compound & case & theory & remark & optical permittivity perpendicular to c & optical permittivity along c \\
\hline
cation-deficient wurtzite Al$_{0.75}$Sc$_{0.25}$N with 6.25% of cation sites vacant to compensate Si on 18.8% of cation sites & cell and ions relaxed to zero stress, single Al$_{24}$Sc$_{12}$Si$_9$N$_{48}$ SQS cell & r2SCAN+rVV10 & this method missed its lab check & 4.86 & 5.08 \\
wurtzite Al0.83Sc0.17N with In on 8.33% of the cation sites & stress-free, one quasi-random Al36Sc8In4N48 cell & DFT-LDA & the same calculation in r2SCAN+rVV10 missed its lab check & 5.12 & 5.38 \\